Simulation summary

Formula, Symmetry, Case, Theory, Average volume per atom [Å^3/atom]
Ni3Sn2Sb2, C2/m, +1% biaxial strain in the (001) plane, DFT (PBE), 18.9